Compound & Symmetry & Case & Method & Remark & Result & experiment \\
\hline
monoclinic Be₂Si₃O₈ & C2, no. 5 & - & r²SCAN & - & volume 11.7 A^3/atom & - \\
AgHg2AlTe4 & I-42m & temperature: 600, bands: hse06, carriers: holes, doping: 19 & strained cells' levels (r²SCAN, without spin-orbit coupling) & - & valence-band deformation potential 2.4 eV & - \\
orthorhombic Ca₂LaTi₃N₆ & Pmmn, no. 59 & - & r²SCAN & - & magnetic moment per atom 0.00 Bohr magnetons per atom & - \\
rhombohedral Cs₆HgTl₆Ge₆ & R3̄, no. 148 & (022̄1) face & PBEsol & - & specific surface energy 0.25 J m-2 & - \\
orthorhombic Pd₄H₃ & Cmmm, no. 65 & (021) face & PBEsol & - & specific surface energy 1.01 J m-2 & - \\
orthorhombic BiZrNbO₆ & Pna2₁, no. 33 & - & HSEsol & - & E_form -2.66 eV atom⁻¹ & - \\
tetragonal dititanium carbide (Ti₂C) & P4₂/mnm, no. 136 & - & r²SCAN & - & volume 13.1 A^3/atom & - \\
LuMgHf2N4 & Imma & - & r²SCAN & - & ρ_calc 10.78 g/cc; energy relative to competing phases 21 meV per atom; cohesive energy (E_coh) 6.58 eV atom⁻¹; total DOS at the Fermi energy 0.14 per eV per atom & - \\
orthorhombic CoSnTa₂O₈ & Cmcm, no. 63 & - & r²SCAN+U & - & E_form -2.57 eV atom⁻¹ & - \\
trigonal Hf₄O & P3̄m1, no. 164 & - & PBEsol & - & E_form -1.01 eV atom⁻¹ & - \\
tetragonal SrCaCo₂N₂ & P4/mmm, no. 123 & - & HSE06 & - & theoretical minimum direct band gap 0.81 eV & - \\
cubic Gd₃ScO & Pm3̄m, no. 221 & - & r²SCAN & - & ρ_calc 7.42 g/cc; energy relative to competing phases 116 meV per atom; cohesive energy (E_coh) 4.96 eV atom⁻¹; total DOS at the Fermi energy 0.98 per eV per atom & - \\
orthorhombic Zn₂Ru₅Te₁₂ & Pmn2₁, no. 31 & - & r²SCAN+rVV10 & - & volume 23.8 A^3/atom & - \\
cubic CoScTe & F4̄3m, no. 216 & (110) face, NM calculation & r²SCAN & - & VBM depth below vacuum 3.56 eV & - \\
tetragonal magnesium indium telluride (MgIn₂Te₄) & I4̄, no. 82 & gap: G0W0, wavelength: 248, period: 100, width: 30, height: 150 & Meep, on r²SCAN+rVV10 with the gap of G0W0@r²SCAN & - & polarization extinction ratio (PER) of the wire grid at 248 nm 49.1 dB; optical transmission through the wire-grid polarizer (WGP) at 248 nm 40 % & - \\
orthorhombic Nd₁₄Cu₂P₆S₇ & Pmmm, no. 47 & - & r²SCAN & 4f moments left out & magnetic moment per atom 0.00 Bohr magnetons per atom & - \\
AlSb & P-421m & (102) surface & r²SCAN+rVV10 & - & VBM depth below vacuum 5.10 eV & AlSb (phase not stated): ionisation energy = 5.22 eV (photothreshold) \\
Na4Sn2Sb2IBr & R3m & temperature: 600, bands: hse06, carriers: electrons, doping: 19 & derived from AMSET without the carriers' screening of phonons (r²SCAN's bands fitted to HSE06's, with spin-orbit coupling), and from the phonons' Boltzmann equation (r²SCAN+rVV10) & - & figure of merit zT at 600 K and optimal electron doping, with κl scaled from its 300 K value 1.36 & - \\
C40 chromium disilicide & P6₂22, no. 180 & - & Boltzmann equation in r²SCAN & - & relative coherence contribution to the lattice thermal conductivity at room temperature (BTE, r2SCAN) 0.97 %; κL,max/κL,min at room temperature (r2SCAN, BTE) 1.36; lowest principal lattice thermal conductivity at room temperature from the phonon Boltzmann equation with r2SCAN force constants 25.29 W m-1 K-1; average relative linewidth ⟨Γ/ω⟩ at room temperature from the r2SCAN phonon Boltzmann equation 0.33 %; r2SCAN direction-averaged lattice thermal conductivity κL at room temperature 28.3 W m-1 K-1 & thermal conductivity = 6.28 W/(m K) \\
monoclinic vanadyl arsenate (VO(AsO₄)) & C2, no. 5 & - & r²SCAN & - & E_form -1.85 eV atom⁻¹ & - \\
tetragonal Mg₂Zr₃N₅ & I4/mmm, no. 139 & - & r²SCAN+rVV10, from the optical spectrum & - & Drude plasma energy ħω_p 4.37 eV & - \\
rhombohedral ordered GeTe₀.₈₇₅Se₀.₁₂₅ & R3m, no. 160 & - & HSE06 & - & theoretical bandgap 0.63 eV & - \\
trigonal Zn₄TiMo₆N₁₂ & P312, no. 149 & - & r²SCANh & - & theoretical bandgap 0.76 eV & - \\
bixbyite lutetium oxide & - & - & r²SCAN & - & ρ_calc 9.41 g/cc; energy relative to competing phases -599 meV per atom; cohesive energy (E_coh) 7.24 eV atom⁻¹ & density = 9.426 g/cm³ (bixbyite) \\